Task: estimate the ωB97M-V/SMD//B3LYP-D4 with 12 explicit outer waters result for the [TaO(H2SiO4)(OH)3(H2O)]²⁻ anion in water (octahedral, singlet, ligand bound by 1 O, protonated at O ×2; ligand, in any protonation state: silicate).
Answer: total IAO charge on the outer water molecules -0.50 e

Task: estimate the optB86b-vdW on r²SCAN geometries result for Li_i diffusion in ZrSi2 in Cmcm (axis convention c < a < b) (remark: not checked against measurements).
Answer: migration barrier within the (010) plane 2.07 eV, upper bound on the migration barrier for three-dimensional diffusion 3.74 eV and highest saddle-point energy along the Li diffusion path relative to bulk Li 2.93 eV

Q: What does HSE06 ΔSCF on r²SCAN+rVV10 geometries give for an O atom (bonded to C and Al, and to Hf of the surface) of intact adsorbed AlMe2(OiPr) on clean m-HfO2(-111) (areal coverage of 0.76 per square nanometer) (remark: its lab check passed, but had no case like this)?
A: The O 1s binding energy (referenced to the vacuum level of the adsorbate-free surface, calibrated to one measured line) is 536.92 eV and the O 1s binding energy shift relative to the substrate peak is 1.44 eV.

Task: estimate the r²SCAN+rVV10 on rescaled rev-vdW-DF2 geometries result for subsurface interstitial O under the Co/Si-terminated CoSi(100) surface (the most weakly bound atom of an adsorbed layer of 10.3 O atoms/nm² (8 per cell), with the others left on the surface, most stable site up to 2.15 Å deep) (remark: the same calculation in rev-vdW-DF2 missed its lab check on pure metals; the slab may have a lower magnetic state; reference state: metastable, as a structure with a displaced host atom lies lower).
Answer: relative energy vs. surface O 1.30 eV

Task: estimate the transition-state theory with Eckart tunneling on PW6B95-D3(BJ)//ωB97X-D3(BJ) result for the protonolysis reaction HfI4 + CH3C(O)OH → Hf(CH3C(O)O)I3 + HI in the gas phase (remark: the same calculation in ωB97M-V missed its lab check on rates).
Answer: log₁₀[k∞(100 °C)/(cm³ molec⁻¹ s⁻¹)] -15.0, log₁₀[k∞(200 °C)/(cm³ molec⁻¹ s⁻¹)] -14.9, log₁₀[k∞(300 °C)/(cm³ molec⁻¹ s⁻¹)] -14.8 and log₁₀[k∞(400 °C)/(cm³ molec⁻¹ s⁻¹)] -14.7

Q: What does r2SCAN give for the F-43m GaSb host with mercury incorporated at 3.12% of the gallium lattice positions (5.5×10²⁰ cm⁻³) (ordered neutral dopants, r2SCAN+rVV10 lattice parameters of the pristine host, spin-orbit coupling neglected) (remark: not checked against measurements)?
A: The hole Fermi energy measured down from the top of the valence band is 0.242 eV and the depth of EF below the CB edge is 0.683 eV.

Q: What does r²SCAN+rVV10//rev-vdW-DF2 give for the reaction MoO2I2(g) → Mo(s) + I2(g) + O2(g) (remark: this method missed its lab check, putting depositions too far uphill)?
A: The reaction energy from total electronic energies is 5.47 eV, the Gibbs free energy change at 200 °C for gaseous reactants and products each at 1 bar is 4.88 eV, the Gibbs free energy change at 300 °C for gaseous reactants and products each at 1 bar is 4.77 eV and the Gibbs free energy change at 400 °C for gaseous reactants and products each at 1 bar is 4.65 eV.

Task: estimate the HISS result for La on Si's site near the interface of nitrided SiO2 on the polar faces of 4H-SiC (2.9 Å deep on the 4H-SiC side of interface 1, nitrided SiO2/Si-face 4H-SiC(0001)) (remark: one site in one model; a metastable level in HSE06).
Answer: ε(+2/+1) − E_VBM, 4H-SiC 0.82 eV and ε(+1/0) − E_VBM, 4H-SiC 0.75 eV

Q: What does HISS + one-dimensional multiphonon theory with HSE06 coupling give for a vanadium atom occupying a zinc lattice site in wurtzite ZnO in P6_3mc (total magnetization (μB): 0 for q = +3, 1 for q = +2) (remark: from an extrapolated curve; other routes probably dominate; depends on where the coupling is taken; such values missed their lab check badly, and real capture can be far faster)?
A: The direct non-radiative multiphonon capture cross-section for electrons at 300 K, defect initially in charge state +3 is 2.3e-21 cm².

Q: What does r2SCAN give for an O atom (bonded to 4 Zn; 3.08 Å from the defect) at an O vacancy holding two H (charge +2; as one H on metal and a hydroxyl; the missing O was bonded to 1 In and 2 Zn; nearest metals Zn at 1.9 Å, Zn at 2.0 Å, In at 2.2 Å, Zn at 2.7 Å and Zn at 3.1 Å) in amorphous In-Ga-Zn-O (In:Ga:Zn = 5:1:6) (remark: such values missed their lab check; a learned potential made the glass)?
A: The ¹⁷O quadrupolar coupling constant C_Q is -2.08 MHz and the asymmetry ηQ of the quadrupole coupling tensor is 0.48.

Task: estimate the r²SCAN+rVV10 result for a free-standing (001) slab of antipolar orthorhombic (Pbca) HfO2 with 6 cation layers (indexing cell: 10.0 × 5.2 × 5.0 Å, surfaces: bare, defects per 52 Å² cell: 2 Y_Hf and 1 V_O, dopant position: second cation layer) (remark: not checked against measurements; includes a lasting rearrangement of the host; includes a move of the O vacancy to the surface).
Answer: avg. effective CN of Y 6.1, average bond length d_avg at the Y site 2.235 Å, average net Bader charge per Y atom 2.22 e, closest Y···Y contact distance 3.40 Å, shortest Y–vacancy distance d(Y–V_O) 2.56 Å and average change in bond vectors far from the dopants 0.04 Å

Q: What does HSE06 give for Zn on Al's site next to interstitial H in wurtzite AlN in P63mc (net spin 0 μB at charge 0 and 1 μB at charge -1, in a metastable form at charge 0) (remark: one charge is never the lowest (negative U))?
A: The charge-state transition level (0/−) referenced to the VBM is 5.21 eV and the charge-state transition level (0/−) under the CBM is 0.39 eV.

Q: What does harmonic transition-state theory on RPBE//rev-vdW-DF2 give for the reaction Hf(CH3)(NH3)Cp2* → Hf(CH3)Cp2* + NH3* on Hf/N-terminated HfN(100)?
A: The lg(k_fwd/s⁻¹) at 200 °C is 7.8, the lg(k_fwd/s⁻¹) at 300 °C is 8.8, the lg(k_fwd/s⁻¹) at 400 °C is 9.5 and the log10 of the reverse rate constant in s⁻¹ at 300 °C, per site at unit coverages is 4.6.

Q: What does HSE06 on r²SCAN+rVV10 geometries give for Mg:Hf0.5Zr0.5O2 in the antipolar Pbca phase, 6.25 cation% Mg, with compensating V_O on 3.12% of O sites (lattice-matched to the polar phase's (111) plane under +2% biaxial strain, own minimum-energy orientation, cation disorder from a single Hf15Zr15Mg2O62 SQS) (remark: not checked against measurements)?
A: The calculated bandgap (counting any defect levels) is 5.2 eV.

Task: estimate the r2SCAN result for an O atom (bonded to 3 In; to 3 In and 1 Zn without the defect; 1.87 Å from the defect) at an O vacancy (charge +2; the missing O was bonded to 3 In; nearest metals In at 2.1 Å, In at 2.5 Å, In at 2.8 Å, Zn at 3.0 Å and Zn at 3.3 Å) in amorphous In-Zn-O with In:Zn = 2:1 (remark: not checked against measurements; a learned potential made the glass; includes a lasting rearrangement of the glass; without the cell's charged background, about 0.2 eV higher per unit of positive charge; with the core hole its sign may differ).
Answer: O 1s BE shift (initial state only) vs. mean O BE of the defect-free film 0.33 eV and O 1s binding energy shift without final-state effects, relative to the same atom in the absence of the defect 0.33 eV

Q: What does LAK on r²SCAN geometries give for α-Ga2O3 (R-3c) with Ce/(Ce+Ga) = 3.12% (1.3×10²¹ cm⁻³) (neutral dopants in a periodic supercell, undoped r2SCAN lattice parameters, without SOC) (remark: not checked against measurements; dopant states pin the Fermi level, so the carrier count is an estimate)?
A: The Fermi energy referenced to the CBM (RBA, dopant-free host, same electron density) is 0.268 eV and the DOS at the Fermi level in the rigid-band approximation (undoped host, same electron density) is 5.4e+20 per eV per cm³.

Q: What does HSE06 ΔSCF on r²SCAN+rVV10 geometries give for a surface Ge atom (bonded to 3 Ge, and to C and Al of the adsorbate; 0.4 Å below the adsorbate-free surface's top heavy atom) beside intact adsorbed AlMe3 on clean Ge(100)-p(2×2) surface with asymmetric dimers (areal coverage of 0.78 per square nanometer) (remark: its lab check passed, but had no case like this; a 3p hole stands in for the 3d one; at best metastable, as a reacted form is lower)?
A: The Ge 3d5/2 binding energy (referenced to the vacuum level of the adsorbate-free surface, calibrated to one measured line) is 34.34 eV and the Ge 3d5/2 binding energy shift relative to the substrate peak is 0.51 eV.

Q: What does HSE06 on r²SCAN geometries give for an O atom (bonded to 5 In; 2.58 Å from the defect) at an O vacancy holding two H (charge 0; as two H on metals; the missing O was bonded to 3 In; nearest metals In at 2.2 Å, In at 2.3 Å, In at 2.4 Å, In at 3.2 Å and In at 3.2 Å) in amorphous In2O3 (remark: such values missed their lab check; a learned potential made the glass)?
A: The ¹⁷O quadrupolar coupling constant C_Q is 0.99 MHz.

Q: What does transition-state theory with Eckart tunneling on ωB97M-V//ωB97X-D3(BJ) give for the gas-phase insertion TiCpCl3 + SiF2 → Ti(SiClF2)CpCl2 (remark: this method missed its lab check on rates; overstated, as the saddle lies below the reactants; may be far slower at low pressure)?
A: The log10 per-collision reaction probability (HPL, 100 °C) is -7.0, the log10 per-collision reaction probability (HPL, 200 °C) is -6.9, the log10 per-collision reaction probability (HPL, 300 °C) is -6.8 and the log10 per-collision reaction probability (HPL, 400 °C) is -6.7.

Task: estimate the PBEsol result for a single adatom of In at a step of type A (square microfacet) on Rh(111) (remark: the same calculation in r2SCAN+rVV10 missed its lab check on barriers).
Answer: activation energy for adatom hopping on the upper terrace 0.083 eV, diffusion barrier for hopping along the lower step edge 0.381 eV, step-down diffusion barrier via the hopping mechanism, relative to the upper-edge site 0.306 eV, EES (hopping), descent saddle relative to terrace saddle 0.260 eV, exchange barrier for interlayer transport down the step, measured from the upper-edge site 0.870 eV and Schwoebel barrier for exchange at the step edge (descent saddle less terrace saddle) 0.824 eV

Task: estimate the PBEsol result for Sb substituting for Si at the coincidence interface of tetragonal MoSi2(110) with bcc Ta(110) (one solute atom per 1.06 nm², matched at 3:7 surface cells, rotated by 24.7°, Ta strained by 1.4% and -3.1%) (remark: not checked against measurements; an idealized interface, with no sites tried inside the Ta).
Answer: min E_seg vs. substitutional solute in bulk MoSi2 (E_seg < 0: segregation favored) -0.45 eV

Task: estimate the r²SCAN-D4//rev-vdW-DF2 result for bulk solid FeMn2(CO)14 (molecular solid, C2/m, 2 f.u. per primitive cell) (remark: the same calculation in rev-vdW-DF2 missed its lab check on differences between like compounds; melting and decomposition are ignored; this method overstates metal-organics' vapor pressures, on average over tenfold).
Answer: base-10 logarithm of the vapor pressure in Pa at 25 °C -1.4, base-10 logarithm of the vapor pressure in Pa at 75 °C 1.2, base-10 logarithm of the vapor pressure in Pa at 125 °C 3.2 and solid–vapour equilibrium temperature at 1 Torr 369 K

Task: estimate the G0W0@ωB97X-D3(BJ)//ωB97X-D3(BJ) result for gaseous ZrCp2Cl2 (name: dichlorobis(cyclopentadienyl)zirconium) (remark: not checked against measurements).
Answer: negative of the energy of occupied level 13 relative to vacuum, counted from the highest, degenerate levels grouped 23.0 eV, negative of the energy of occupied level 14 relative to vacuum, counted from the highest, degenerate levels grouped 23.1 eV, negative of the energy of occupied level 15 relative to vacuum, counted from the highest, degenerate levels grouped 27.4 eV and negative of the energy of occupied level 16 relative to vacuum, counted from the highest, degenerate levels grouped 37.0 eV

Task: estimate the HISS + transition-state theory with r²SCAN prefactors result for a substitutional fluorine impurity (F_O) in an amorphous oxide of In and Zn in the atomic ratio 1:1 (mean across sites) (remark: a learned potential made the glass; not checked against measurements; a lower hop is often missed; one hop doesn't show how mobile it is).
Answer: log₁₀ of the minimum-barrier F site-to-site hop rate (per s), charge +1, at 100 °C -12.4, log₁₀ of the minimum-barrier F site-to-site hop rate (per s), charge +1, at 250 °C -5.1 and log₁₀ of the minimum-barrier F site-to-site hop rate (per s), charge +1, at 400 °C -1.0

Q: What does HSE06-D3(BJ)//r²SCAN+rVV10 give for the etch reaction CrF3(s) + 3 Hacac(g) → Cr(acac)3(g) + 3 HF(g) of bulk solid phase of CrF3 in R-3c (remark: only r2SCAN+rVV10 has a lab check's verdict)?
A: The ΔE_rxn per atom removed (overall reaction) is 1.12 eV.

Q: What does rev-vdW-DF2 give for the band of the O-H stretch of hydrogen-bonded OH bonded to Si (the lower in wavenumber of 2 such; one mode per cell) at the reacting site before the step O-Ru(C5H5)(CO)2* + H2O → O-Ru(OH)(CO)2* + CpH (earlier: RuCpEt(CO)2 binds at O-H and loses Et as C2H6) on SiO2(101) (α-cristobalite, 4.9 single silanols/nm²) (1.6 nm² surface cell) (remark: such values missed their lab check in r2SCAN+rVV10)?
A: The harmonic vibrational wavenumber ν̃ is 3304 cm-1.

Q: What does HSE06 on r²SCAN+rVV10 geometries give for a free-standing (001) film of 6 cation layers cut from polar orthorhombic (Pca21) Hf0.5Zr0.5O2 (polar axis c, Hf and Zr in alternate planes, with 1 HCl taken up on each face per 26 Å² cell, faces named by its polarization as cut) (remark: not checked against measurements; the film left that phase as it relaxed, and what it became depends on the search; sensitive to the arrangement of H; the k-mesh can miss a band edge)?
A: The ionisation energy I of the surface with negative bound charge is 8.19 eV and the P− surface electron affinity is 3.22 eV.

Task: estimate the HSE06 on r²SCAN geometries result for an O atom (bonded to 1 Ga and 2 Zn; 3.89 Å from the defect) at an O vacancy holding two H (charge +2; as one H on metal and a hydroxyl; the missing O was bonded to 1 Ga and 3 Zn; nearest metals Ga at 1.7 Å, Zn at 2.1 Å, Zn at 2.3 Å, Zn at 2.9 Å and Ga at 3.4 Å) in amorphous Ga-Zn-O with Ga:Zn = 1:2 (remark: such values missed their lab check; a learned potential made the glass).
Answer: ¹⁷O quadrupolar coupling constant C_Q 4.36 MHz

Task: estimate the HISS result for B_i near the a-Al2O3/a-InGaZn4O7 interface (within amorphous InGaZn4O7, 1.2 Å off interface 1, attached to 3 O in charge state q = +3, to 3 O in charge state q = +1) (remark: one site in one model; one charge is only metastable; not converged with the cell's size; its depth differs with its charge; the same calculation in HSE06 missed its lab check).
Answer: (+3/+2) charge transition level above the VBM of amorphous InGaZn4O7 5.64 eV

Task: estimate the HISS result for a Si dangling-bond center (•Si≡N3) with its Si replaced by As near the interface between SiO2 and the underlying Si3N4 (depth in a-Si3N4 = 6.8 Å, relative to interface 1) (remark: one site in one model; a metastable level in HSE06; the same calculation in HSE06 missed its lab check).
Answer: (+2/+1) charge transition level above the VBM of amorphous Si3N4 1.39 eV, (0/-1) charge transition level above the VBM of amorphous Si3N4 3.74 eV and (-1/-2) charge transition level above the VBM of amorphous Si3N4 3.71 eV

Q: What does PBEsol on r²SCAN geometries give for nickel diffusion via vacancies in Os in P6_3/mmc (Os-site substitutional–vacancy pair, vacancy also on the Os site) (remark: not checked against measurements)?
A: The migration barrier within the (001) plane is 2.86 eV, the upper bound on the migration barrier for three-dimensional diffusion is 2.98 eV, the maximum saddle-point energy of the dopant-moving jumps, with the lowest dopant–vacancy pair as zero is 1.92 eV and the impurity–vacancy binding energy (positive if attractive) is 0.22 eV.

Task: estimate the r²SCAN+rVV10 result for the etch step (*N)2(*NH)SiBr + HF(g) → (*N)2(*NH)SiF + HBr(g) (HF replacing Br) on β-Si3N4(0001) with surface group densities of 6.0 nm⁻² for NH2 and 6.0 nm⁻² for NH (cell area 1.50 nm²) (remark: not checked against measurements).
Answer: energy of adsorption before reaction (negative = favourable) -0.82 eV